Simulation summary

Formula, Space group, Case, Functional, Remark, Result
"free-standing α-Ga2O3 in the corundum structure (R-3c, (10-10) slab, thickness = 13 cation layers)", -, "indices based on a 5.0 × 5.0 × 13.4 Å unit cell, bare surfaces", r2SCAN on r2SCAN+rVV10 geometries, not checked against measurements, γ_surf (mean of both faces) 1.77 J m⁻²; relative energy vs. the bulk β-C2/m structure 313.5 meV per cation; ΔE_bulk of the parent phase relative to β (C2/m) 28.6 meV per cation; size of the vacuum-level shift from one face to the other 0.00 eV
a-InZnO (In:Zn = 5:1), -, "O atom (of a hydroxyl; neighbours Zn at 1.96 Å (which has 4 O), In at 2.21 Å (6 O), In at 2.39 Å (6 O); H at 1.009 Å; 1.01 Å from the defect) at interstitial H (charge +1; as a hydroxyl; nearest metals Zn at 2.4 Å, In at 2.6 Å, In at 2.7 Å, In at 2.8 Å and Zn at 2.8 Å)", DFT-r2SCAN, such values missed their lab check; a learned potential made the glass, C_Q(¹⁷O) -3.85 MHz; asymmetry ηQ of the quadrupole coupling tensor 0.23
"initially bare Si(100), with buckled dimers (p(2×2)), after adsorbing 10.2 S per nm²", -, "reaction 1/2 S2(g) → S(surface), 1.18 nm² cell", r2SCAN+rVV10, "this method missed its lab check on metals; a rebuilt layer, which a real surface needn't reach", mean reaction energy between zero coverage and this coverage -2.29 eV; mean differential reaction energy over the coverage step from 6.8 per nm² to this coverage -1.86 eV
one Se atom on free-standing graphene with a divacancy whose 4 rim atoms are replaced by O, -, -, HSE06-D3(BJ) on r2SCAN+rVV10 geometries, "r2SCAN+rVV10 missed the one such barrier measured; bonds of the sheet break open; the atom probably desorbs more easily than it passes; partly strain, at r2SCAN+rVV10's lattice constant", barrier height for translocation through the sheet starting from where it lands 2.33 eV
surface reaction CH3C(CH)NH2* → CH2C(CH)NH2* + H* over θ-CuAl2(101) (Al/Cu termination), -, -, harmonic transition-state theory on r2SCAN+rVV10//rev-vdW-DF2, the same calculation in rev-vdW-DF2 missed its lab check on barriers; the surface itself rearranges, "log10 kb (s⁻¹ per site, unit coverages) at 300 °C 5.0"
amorphous In-Ga oxide (In:Ga = 2:1), -, "In atom (bonded to 6 O at 2.11 to 2.25 Å), defect-free, quenched sample 6", LAK on r2SCAN geometries, "such values missed their lab check, which had only other elements; a learned potential made the glass", ¹¹⁵In quadrupole coupling C_Q (eQV_zz/h) 41 MHz
a-InZnO (In:Zn = 1:3), -, "O atom (bonded to 1 In and 3 Zn; 2.98 Å from the defect) at an O vacancy (charge +2; the missing O was bonded to 1 In and 3 Zn; nearest metals Zn at 2.1 Å, Zn at 2.1 Å, In at 2.5 Å, Zn at 2.8 Å and In at 3.3 Å)", DFT-r2SCAN, such values missed their lab check; a learned potential made the glass, C_Q(¹⁷O) -2.10 MHz; asymmetry ηQ of the quadrupole coupling tensor 0.52
protolytic ligand substitution of PtCl2(CO)2(g) with (CH3)2NNH2(g) that produces Pt(CH3N(CH3)NH)Cl(CO)2(g) and releases HCl(g), -, -, transition-state theory with Eckart tunneling on r2SCAN-D4//ωB97X-D3(BJ), the same calculation in ωB97M-V missed its lab check on rates, "log10 k at 100 °C (high-pressure limit, k in cm³ molecule⁻¹ s⁻¹) -31.5; log10 k at 200 °C (high-pressure limit, k in cm³ molecule⁻¹ s⁻¹) -28.2; log10 k at 300 °C (high-pressure limit, k in cm³ molecule⁻¹ s⁻¹) -26.0; log10 k at 400 °C (high-pressure limit, k in cm³ molecule⁻¹ s⁻¹) -24.4"
the gas-phase protolysis MoOF4 + H2O2 → MoO(OOH)F3 + HF, -, -, r2SCAN-D4//ωB97X-D3(BJ), the same calculation in ωB97M-V missed its lab check on activation energies, "Δ‡H at 298 K (singlet PES, referenced to separated reactants) 17.8 kJ mol⁻¹"
"hydrogen interstitial (H_i) in low-density amorphous InGaZnO4, density 5.53 g/cc", -, "168-atom supercell, sample 5", HISS + transition-state theory with r2SCAN prefactors, "a learned potential made the glass; the activation energy is too high, to judge by measurements", "log₁₀(D₀ / cm² s⁻¹) for charge state +1, 100–400 °C -1.5"
zircon-type ZrSiO4, -, "vacancy-assisted diffusion of substitutional F on O sites, path: the lowest for long-range travel, charge +1", DD-r2SCAN, a rival form or path lies close; not checked against measurements, "minimum eigenvalue of ΔPij = Pij(saddle) − ⟨Pij(ground state)⟩, averaged over orientations, P being the elastic dipole tensor (positive for expansion) -5.7 eV; ΔP2 (ΔP1 ≤ ΔP2 ≤ ΔP3), principal values of the saddle-point elastic dipole minus the orientation-averaged ground-state dipole, positive = expansive 0.5 eV; largest principal value of the saddle-point elastic dipole tensor relative to the orientationally averaged ground-state dipole tensor (positive for lattice expansion) 9.7 eV"
electrically neutral 180° domain boundary in a monolayer of GeSe in the SnS structure type, -, "at +2% strain along the armchair axis with the other axis held, started on a row with an upper metal, two walls per 10 cells", r2SCAN+rVV10, "not checked against measurements; the wall may be at a saddle, and functionals differ widely", "domain-wall energy per unit length (negative when stripes are favoured) 190.48 meV/Å; DW width, steepest-gradient estimate between rows 4.3 Å; max. polar off-centering between DWs divided by the monodomain value 1.08"
amorphous Ga-Zn oxide (Ga:Zn = 1:5), -, "Zn atom (bonded to 4 O; 2.83 Å from the defect) at interstitial H (charge -1; as a hydroxyl; nearest metals Zn at 2.4 Å, Zn at 2.5 Å, Zn at 2.6 Å, Zn at 2.6 Å and Zn at 2.8 Å)", LAK on r2SCAN geometries, "such values missed their lab check; a learned potential made the glass; it may ionize in a larger cell; metals trap two of the electrons, and in HSE06 such forms are almost never as stable as charge +1; includes a lasting rearrangement of the glass", QCC C_Q for Zn-67 -27.3 MHz
tetragonal TiSrO3, -, "point defect Rh_Ti, charge +1, spin 1, about C1 symmetry, nucleus: O with 1 Rh at 1.95 Å, 1 Ti at 2.02 Å and 3 Sr at 2.69 to 2.77 Å, 1.95 Å from the atom with the most spin, mean of 2 alike", r2SCAN on HSE06 geometries, some of the distortion may be the host's own, nuclear quadrupole coupling constant of ¹⁷O -6.39 MHz; ∫(ρ↑ − ρ↓) dV over the atom's Voronoi cell 0.056 electrons
NbSi2, P6_222, "vacancy-mediated migration of Ag, substitutional on the Si site, paired with V_Si", RPBE on r2SCAN geometries, the same calculation in r2SCAN missed its lab check, extrinsic diffusion activation energy (fixed vacancy concentration) 0.67 eV
low-cristobalite SiO2(101) carrying 4.9 single (Q³) SiOH groups per 100 Å², -, "reaction Zr-O-H* + Ti(OMe)4 → Zr-O-Ti(OMe)3* + MeOH (next cycle's ligand exchange; following O-H* + ZrCl4 → O-ZrCl3* + HCl and then O-ZrCl3* + H2O → O-ZrCl2(OH)* + HCl and then O-ZrCl2(OH)* + H2O → O-ZrCl(OH)2* + HCl and then O-ZrCl(OH)2* + H2O → O-Zr(OH)3* + HCl; the grafted Zr is bonded to one O and one OH of the surface), 1.63 nm² surface cell", HSE06-D3(BJ)//r2SCAN+rVV10, -, "theoretical HOMO–LUMO gap of the thin slab before reaction (including surface states) 7.47 eV; E_HOMO − E_vac of the slab before the reaction step -8.60 eV; E_LUMO of the slab vs. vacuum (before the step) -1.13 eV; theoretical thin-slab band gap with surface states for the activated complex 5.63 eV; theoretical final-state band gap Eg of the thin slab (with surface states, without any gas-phase product) 5.93 eV; vacuum-referenced highest occupied level of the reacted slab once any volatile product has desorbed -7.76 eV"
TaP, I4_1md, "free-standing 0.57 nm thick (001) film, 4 atomic planes, different top and bottom terminations (top: Ta), ordered array of 9 H adatoms per nm² on the upper surface, at 300 K, current flow in the poorer-conducting in-plane ⟨100⟩ direction", PBEsol on rescaled r2SCAN geometries, not checked against measurements; the relaxation wasn't fully converged; functionals differ widely on its moments, Sharvin conductance per width GSh/W at a Fermi-level offset of -0.2 eV 3.50 G₀/nm; Sharvin conductance per width GSh/W at a Fermi-level offset of -0.1 eV 2.57 G₀/nm; Sharvin conductance per width GSh/W at a Fermi-level offset of +0.1 eV 3.49 G₀/nm; Sharvin conductance per width GSh/W at a Fermi-level offset of +0.2 eV 2.14 G₀/nm
diamond-cubic Ge, Fd-3m, "point defect Pt_Ge, at the measured lattice, charge -1, spin 1/2, about Cs symmetry, nucleus: Pt with 4 Ge at 2.37 to 2.39 Å, part of the defect and with the most spin", PBEsol on HSE06 geometries, not a gapped ground state in this method; sensitive to the k-mesh, ∫(ρ↑ − ρ↓) dV over the atom's Voronoi cell 0.100 electrons
a-LaAlO3, -, "one Ne atom, at one cell's bottleneck, in a ring of 1 Al, 3 La and 4 O atoms, centred 1.43 Å from the nearest atom of the undisturbed glass, closest contact Ne to O 2.36 Å", rev-vdW-DF2 on r2SCAN+rVV10 geometries, "not checked against measurements; a learned potential made the glass; bonds of the glass change; the top is approximate, as no saddle converged", energy barrier for permeation from the gas phase to the highest saddle point on the most favourable path through the glass 2.33 eV; migration energy Em (deepest site to the peak of the lowest-barrier path across the glass) 2.03 eV
amorphous In-Ga-Zn oxide (In:Ga:Zn = 2:1:3), -, "O atom (neighbours Ga at 1.85 Å (which has 4 O), Zn at 1.99 Å (4 O), Zn at 2.05 Å (4 O), Zn at 2.06 Å (4 O)), defect-free, quenched sample 3", DFT-r2SCAN, not checked against measurements; a learned potential made the glass, initial-state contribution to the O 1s binding energy shift from the average over O atoms in the defect-free film 0.65 eV
Al(CH3)3 adsorbed on Mo(321) precovered with 7.2 CH3 per nm², -, 1.11 nm² cell, rev-vdW-DF2, it may split as it lands; the search may have missed a lower arrangement of the layer, net adsorbate charge (Bader partitioning of the electron density) -0.03 e; adsorption-induced work function change 0.35 eV; upper end of the adsorbate's harmonic vibrational spectrum 2997 cm-1
a free-standing (001) film of 6 cation layers cut from polar orthorhombic (Pca21) ZrO2, -, "polar axis c, 1×2 cell, with 2 × (OH⁻ added on the positive face and H⁺ added on the negative face), doped with 2 Lu for Zr and 1 O vacancy per 53 Å² cell, dopants in the outermost cation layer at the polarization's positive face", r2SCAN+rVV10, not checked against measurements, Lu incorporation energy from bixbyite Lu2O3 with monoclinic ZrO2 formed 0.001 eV per Lu
CdS, P6_3mc, "wurtzite, uniaxial tension along [2-1-10], all other stress components relaxed", RPBE, not checked against measurements, engineering tensile strain at peak stress 25 %
zinc-blende SiGe, F-43m, "Re on Si's site, an ordered alloy, in its lowest form at each charge", DD-r2SCAN, not checked against measurements, (+1/0) donor level above the valence band 0.05 eV; rate of change with pressure of ET − EV for the (+1/0) level -9 meV/GPa; pressure coefficient of EC − ε(+1/0) -8 meV/GPa
one excess Ni atom in hydrogenated a-Si with 10% H, -, averaged over the lowest-energy site in each cell, DD-PBE0 on r2SCAN geometries, not checked against measurements; a learned potential made the glass; an electronic state is unsure, (0/−1) acceptor level above the valence band 1.27 eV
amorphous HfO2 with 6.7 F/nm², -, "ligand transfer F* + Al(C2H5)3 → C2H5* + AlF(C2H5)2, which hands C2H5 to a top Hf atom (originally bonded to 5 F and 1 O), surface unit cell of 1.19 nm²", rev-vdW-DF2//r2SCAN+rVV10, "r2SCAN+rVV10 missed its lab check on barriers; a higher saddle may lie on the way; a lower path may exist; a more strongly bound state lies off this path; one patch of a glass that a learned potential made; the barrier may be largely the molecule's release from another site; the surface is metastable, as it has a lower form", "overall energy barrier, desorption included (largest energy rise from any state to any later state) 1.57 eV"
Ruddlesden-Popper Ca5Sn4O13, -, "stress-free, space group Cmc21, the ideal Ruddlesden-Popper cell's axes a ≤ b, single domain at 0 K and fixed strain", DFT-PBEsol, not checked against measurements, effective k value along c over ±1 MV/cm 18.5; induced polarization along c at 1 MV/cm 1.55 μC/cm2; c-axis energy storage density (ESD) at 1 MV/cm 0.77 J/cm³
the reaction SiCl3I* → SiCl2I* + Cl* on Mo/Si-terminated tetragonal MoSi2(110), -, -, RPBE//rev-vdW-DF2, not checked against measurements, ΔE_rxn (species adsorbed separately) -0.66 eV
cubic Sc2O3, -, "H_i-H_i associate, charge 0, C1 symmetry, local vibrational mode: the 2nd highest of 4, a rattling of H2 mixed with its rotation, which is far from harmonic", DFT-r2SCAN, the structure may be metastable in r2SCAN, isotope shift of the harmonic frequency on replacing both H atoms of the defect with D -310.3 cm-1; harmonic H/D frequency ratio with both H atoms of the defect replaced by D 1.396
GaSb-I, -, "point defect Vac_Ga, lowest-energy structure taken separately for each charge", DD-r2SCAN, not checked against measurements, "triply degenerate eigenvalue of the elastic dipole tensor (q = -3, EF = Ev, > 0 for dilatation of the crystal) -6.7 eV"
wurtzite AlN, P6_3mc, "N_i-Si_Al associate, charge +1, Cs symmetry, local vibrational mode: the 2nd highest of 2, mostly of atoms other than the defect's N and Si, in a phonon gap", PBEsol at r2SCAN's lattice, "its lab check passed, but had no case like this", harmonic vibrational frequency 596 cm-1
"initially bare TiN(100), then modified (N replaced by 3 Cl: 2.8 per nm²)", -, "recoil ejection of N from the surface, kick along the outward normal to the N atom, which has 4 N-Ti bonds to the surface and lies 2.65 Å below the highest atom, 0.71 nm² cell at 0 K, one trajectory after a recoil of 11.79 eV", r2SCAN molecular dynamics, -, outward z-displacement of N at time 4.3 fs 0.54 Å; outward z-displacement of N at time 9.02 fs 1.07 Å; outward z-displacement of N at time 13.7 fs 1.51 Å; outward z-displacement of N at time 20.72 fs 2.03 Å; outward z-displacement of N at time 29.36 fs 2.51 Å; outward z-displacement of N at time 44.13 fs 3.04 Å